DFT results

Ge₂LaPdSi(100) in I4mm, film thickness 11.1 Å by HSE12s => theoretical Eg 0.00 eV
ordered In₀.₇₅Ga₀.₂₅As in Cm, Ga-site Pb (Pb_Ga) (site 1 of 2), 1/6 substitution by DFT-LDA (remark: doubtful: it includes the strain energy of another functional's geometry) => substitution energy 0.99 eV
Co₄NbSc in F4̄3m by vdW-DF3-opt2 => density of states within about 0.4 eV of the Fermi energy 1.278 states/eV per atom
ordered In₀.₆Ga₀.₄P₀.₂As₀.₈ in Cm, neutral Ga-on-As antisite (Ga_As) (site 4 of 4), 30-atom cell, μi = μi(pure element) by PET-OMat-S (machine-learned potential) => E_f 1.72 eV